First-principles data

Q: What does HSE06 on r²SCAN geometries give for the recoil ejection of NH2 from the surface of Si(100)-(2×1), with one NH2 and one H on each dimer, and every NH2 on the same side of the row (kick along the outward normal to the group NH2 as a whole, which has 1 N-Si bond to the surface and whose N lies 0.61 Å below the highest atom, 1.18 nm² cell at 0 K) (remark: the same calculation in r2SCAN missed its lab check on differences between elements' cohesive energies)?
A: The energy required to fully detach neutral NH<sub>2</sub> without re-optimisation of either fragment is 3.94 eV.